{"formula": "single Sb atom on free-standing ML 1T-HfS2 with a top-bottom S vacancy pair at the shortest possible separation", "case": "transition state for permeation through the layer", "xc": "r2SCAN+rVV10", "magnitude of z relative to the sheet midplane [angstrom]": 0.00, "q_Bader(Sb) [e]": -0.49, "closest Sb–Hf distance [angstrom]": 2.63, "deformation energy of the sheet [eV]": 1.68}
{"formula": "one In atom on free-standing graphene with a divacancy whose 4 rim atoms are replaced by N and O in turn", "case": "where it lands", "xc": "r2SCAN+rVV10", "remark": "this method missed its lab check", "magnitude of z relative to the sheet midplane [angstrom]": 1.67}
{"formula": "one lithium atom on an unsupported 1H-NbS2 monolayer with a pair of sulfur vacancies stacked directly above one another in the two faces", "case": "transition state for permeation through the layer", "xc": "rev-vdW-DF2", "magnitude of z relative to the sheet midplane [angstrom]": 0.71, "q_Bader(Li) [e]": 0.86, "Hirshfeld atomic spin moment, Li [Bohr magnetons]": 0.00, "N↑ − N↓ [Bohr magnetons]": 0, "closest Li–S distance [angstrom]": 2.37, "closest Li–Nb distance [angstrom]": 2.84}
{"formula": "lone bismuth atom on a free-standing one-layer 1H-WS2 membrane with a small pore of two neighbouring missing S columns", "case": "transition state for permeation through the layer", "xc": "r2SCAN+rVV10", "magnitude of z relative to the sheet midplane [angstrom]": 0.00, "q_Bader(Bi) [e]": -0.27, "Hirshfeld atomic spin moment, Bi [Bohr magnetons]": 0.03, "N↑ − N↓ [Bohr magnetons]": 1, "closest Bi–W distance [angstrom]": 2.54, "deformation energy of the sheet [eV]": 5.66}
{"formula": "one tin atom on an unsupported 1H-MoTe2 monolayer with a pair of tellurium vacancies stacked directly above one another in the two faces", "case": "in its adsorbed configuration", "xc": "r2SCAN+rVV10", "remark": "this method missed its lab check", "magnitude of z relative to the sheet midplane [angstrom]": 2.38}
{"formula": "one Au atom on free-standing monolayer 1H-WSe2 with a vacancy of one W and all its six Se neighbours", "case": "where it lands", "xc": "r2SCAN+rVV10", "remark": "this method missed its lab check", "magnitude of z relative to the sheet midplane [angstrom]": 0.00}
{"formula": "Rh adatom on freestanding pristine 1H-MoS2 monolayer, biaxially stretched by 4%", "case": "in its adsorbed configuration", "xc": "r2SCAN+rVV10", "remark": "this method missed its lab check", "magnitude of z relative to the sheet midplane [angstrom]": 2.64}
{"formula": "free-standing monolayer 1H-MoS2 at 6% biaxial tension with two S vacancies, one in each face and as close as possible, plus one adsorbed Ni atom", "case": "transition state for permeation through the layer", "xc": "r2SCAN+rVV10", "remark": "the saddle is unconfirmed; a lower path may be missing", "magnitude of z relative to the sheet midplane [angstrom]": 0.23, "q_Bader(Ni) [e]": -0.51, "Hirshfeld atomic spin moment, Ni [Bohr magnetons]": 0.01, "N↑ − N↓ [Bohr magnetons]": 2, "closest Ni–Mo distance [angstrom]": 2.27, "deformation energy of the sheet [eV]": 0.43}
{"formula": "Sb adatom on free-standing graphene with a divacancy having 4 edge C atoms substituted by N", "case": "in its adsorbed configuration", "xc": "r2SCAN+rVV10", "remark": "this method missed its lab check", "magnitude of z relative to the sheet midplane [angstrom]": 1.05}
{"formula": "W adatom on freestanding h-BN monolayer with one B vacancy and 3 O substituents on its rim", "case": "transition state for permeation through the layer", "xc": "r2SCAN+rVV10", "remark": "the top is a crossing of two electronic states", "magnitude of z relative to the sheet midplane [angstrom]": 0.15, "q_Bader(W) [e]": 1.32, "Hirshfeld atomic spin moment, W [Bohr magnetons]": 1.83, "N↑ − N↓ [Bohr magnetons]": 2, "closest W–O distance [angstrom]": 1.99, "closest W–B distance [angstrom]": 2.04}
{"formula": "one rhenium atom on an unsupported 1H-MoS2 monolayer with a pair of sulfur vacancies stacked directly above one another in the two faces", "case": "in its adsorbed configuration", "xc": "r2SCAN+rVV10", "remark": "this method missed its lab check", "magnitude of z relative to the sheet midplane [angstrom]": 1.40}
{"formula": "one vanadium atom on an unsupported 1H-WSe2 monolayer with a pair of selenium vacancies stacked directly above one another in the two faces", "case": "transition state for permeation through the layer", "xc": "r2SCAN+rVV10", "magnitude of z relative to the sheet midplane [angstrom]": 0.49, "q_Bader(V) [e]": 0.58, "Hirshfeld atomic spin moment, V [Bohr magnetons]": 0.24, "N↑ − N↓ [Bohr magnetons]": 1, "closest V–W distance [angstrom]": 2.21, "closest V–Se distance [angstrom]": 2.65}
{"formula": "one Sb atom on a free-standing pristine HfSe2 monolayer with the octahedral 1T structure", "case": "transition state for permeation through the layer", "xc": "r2SCAN+rVV10", "magnitude of z relative to the sheet midplane [angstrom]": 0.59, "q_Bader(Sb) [e]": 0.05, "Hirshfeld atomic spin moment, Sb [Bohr magnetons]": 0.16, "N↑ − N↓ [Bohr magnetons]": 1, "closest Sb–Se distance [angstrom]": 2.56, "closest Sb–Hf distance [angstrom]": 2.71}
{"formula": "one K atom on an ideal, vacancy-free hexagonal bilayer SiO2 film (free-standing)", "case": "in its adsorbed configuration", "xc": "r2SCAN+rVV10", "remark": "this method missed its lab check", "magnitude of z relative to the sheet midplane [angstrom]": 3.55}
{"formula": "single Na atom on unsupported pristine single-layer graphene at 6% equibiaxial tensile strain", "case": "transition state for permeation through the layer", "xc": "r2SCAN+rVV10", "magnitude of z relative to the sheet midplane [angstrom]": 0.21, "q_Bader(Na) [e]": 0.81, "Hirshfeld atomic spin moment, Na [Bohr magnetons]": 0.06, "N↑ − N↓ [Bohr magnetons]": 1, "closest Na–C distance [angstrom]": 2.09, "deformation energy of the sheet [eV]": 10.73}
{"formula": "one Al atom on free-standing graphene with a four-atom vacancy (one C plus its three nearest neighbours removed) whose 6 rim atoms each carry one H", "case": "in its adsorbed configuration", "xc": "r2SCAN+rVV10", "remark": "this method missed its lab check", "magnitude of z relative to the sheet midplane [angstrom]": 1.74}
{"formula": "one Sn atom on a free-standing pristine PtSe2 monolayer with the octahedral 1T structure", "case": "transition state for permeation through the layer", "xc": "r2SCAN+rVV10", "magnitude of z relative to the sheet midplane [angstrom]": 0.43, "q_Bader(Sn) [e]": 1.24, "Hirshfeld atomic spin moment, Sn [Bohr magnetons]": 0.00, "N↑ − N↓ [Bohr magnetons]": 0, "closest Sn–Se distance [angstrom]": 2.49, "closest Sn–Pt distance [angstrom]": 2.52}
{"formula": "one Rh atom on free-standing graphene with a divacancy whose 4 rim atoms are replaced by N", "case": "where it lands", "xc": "r2SCAN+rVV10", "remark": "this method missed its lab check", "magnitude of z relative to the sheet midplane [angstrom]": 0.00}
{"formula": "one H atom on free-standing monolayer h-BN with a divacancy", "case": "in the landing configuration", "xc": "r2SCAN+rVV10", "separation from the middle plane of the host sheet [angstrom]": 0.13, "q_Bader(H) [e]": 0.46, "magnetic moment in the PAW sphere of H [μB]": 0.00, "distance d(H–N) from the guest H to the sheet's closest N [angstrom]": 1.01, "maximum atomic displacement Δr_max within the membrane [angstrom]": 0.66, "total m_spin [Bohr magnetons]": 1}
{"formula": "Zr adatom on freestanding h-BN monolayer with one B vacancy and 3 O substituents on its rim", "case": "in its adsorbed configuration", "xc": "r2SCAN+rVV10", "remark": "this method missed its lab check", "magnitude of z relative to the sheet midplane [angstrom]": 1.77}
{"formula": "single Au atom on defective monolayer h-BN (divacancy, free-standing)", "case": "transition state for permeation through the layer", "xc": "r2SCAN+rVV10", "magnitude of z relative to the sheet midplane [angstrom]": 0.00, "q_Bader(Au) [e]": -0.06, "Hirshfeld atomic spin moment, Au [Bohr magnetons]": 0.14, "N↑ − N↓ [Bohr magnetons]": 1, "closest Au–B distance [angstrom]": 2.02, "closest Au–N distance [angstrom]": 2.06}
{"formula": "individual Rh atom on a free-standing 1H-WS2 membrane with a single-atom W vacancy", "case": "transition state for permeation through the layer", "xc": "r2SCAN+rVV10", "magnitude of z relative to the sheet midplane [angstrom]": 2.03, "q_Bader(Rh) [e]": 0.39, "Hirshfeld atomic spin moment, Rh [Bohr magnetons]": 0.66, "N↑ − N↓ [Bohr magnetons]": 1, "closest Rh–S distance [angstrom]": 2.18, "deformation energy of the sheet [eV]": 0.62}
{"formula": "one yttrium atom on an unsupported 1H-NbS2 monolayer with a pair of sulfur vacancies stacked directly above one another in the two faces", "case": "transition state for permeation through the layer", "xc": "rev-vdW-DF2", "magnitude of z relative to the sheet midplane [angstrom]": 1.76, "q_Bader(Y) [e]": 1.72, "Hirshfeld atomic spin moment, Y [Bohr magnetons]": 0.00, "N↑ − N↓ [Bohr magnetons]": 0, "closest Y–S distance [angstrom]": 2.67, "closest Y–Nb distance [angstrom]": 3.14}
{"formula": "isolated Hf atom on a suspended pristine GaS monolayer", "case": "transition state for permeation through the layer", "xc": "r2SCAN+rVV10", "remark": "the highest hop lies on one face, not in the crossing", "magnitude of z relative to the sheet midplane [angstrom]": 4.17, "q_Bader(Hf) [e]": 0.81, "Hirshfeld atomic spin moment, Hf [Bohr magnetons]": 2.56, "N↑ − N↓ [Bohr magnetons]": 4, "closest Hf–S distance [angstrom]": 2.56, "deformation energy of the sheet [eV]": 0.20}
{"formula": "one Ta atom on free-standing monolayer 1H-MoS2 with a 21.8° tilt boundary of pentagons and heptagons, with Mo-Mo bonds", "case": "where it lands", "xc": "r2SCAN+rVV10", "remark": "this method missed its lab check", "magnitude of z relative to the sheet midplane [angstrom]": 1.65}
{"formula": "one Re atom on substrate-free graphene with a complex of one C vacancy and 3 N substitutionals on its rim sites", "case": "transition state for permeation through the layer", "xc": "r2SCAN+rVV10", "magnitude of z relative to the sheet midplane [angstrom]": 0.94, "q_Bader(Re) [e]": 1.31, "Hirshfeld atomic spin moment, Re [Bohr magnetons]": 0.18, "N↑ − N↓ [Bohr magnetons]": 0, "closest Re–N distance [angstrom]": 1.84, "closest Re–C distance [angstrom]": 2.40}
{"formula": "Mn adatom on free-standing graphene with a divacancy having 4 edge C atoms substituted by O", "case": "in its adsorbed configuration", "xc": "r2SCAN+rVV10", "remark": "this method missed its lab check", "magnitude of z relative to the sheet midplane [angstrom]": 0.69}
{"formula": "single Ti adatom on suspended graphene with a six-atom vacancy formed by removing one hexagonal ring", "case": "in its adsorbed configuration", "xc": "r2SCAN+rVV10", "remark": "this method missed its lab check", "magnitude of z relative to the sheet midplane [angstrom]": 0.00}
{"formula": "Co adatom on freestanding pristine 1H-WSe2 monolayer, biaxially stretched by 6%", "case": "in its adsorbed configuration", "xc": "r2SCAN+rVV10", "remark": "this method missed its lab check", "magnitude of z relative to the sheet midplane [angstrom]": 2.59}
{"formula": "pristine monolayer hexagonal BN (h-BN), free-standing, with a single chromium atom on it", "case": "in its adsorbed configuration", "xc": "r2SCAN+rVV10", "remark": "this method missed its lab check", "magnitude of z relative to the sheet midplane [angstrom]": 2.63}
{"formula": "one Cs atom on a suspended graphene membrane with two adjacent carbon atoms missing", "case": "in its adsorbed configuration", "xc": "r2SCAN+rVV10", "remark": "this method missed its lab check", "magnitude of z relative to the sheet midplane [angstrom]": 2.70}
{"formula": "one Cr atom on free-standing pristine monolayer GaSe", "case": "at the transition state for passing through", "xc": "r2SCAN+rVV10", "magnitude of z relative to the sheet midplane [angstrom]": 1.41, "q_Bader(Cr) [e]": 0.77, "Hirshfeld atomic spin moment, Cr [Bohr magnetons]": 3.55, "N↑ − N↓ [Bohr magnetons]": 4, "closest Cr–Ga distance [angstrom]": 2.31, "closest Cr–Se distance [angstrom]": 2.51}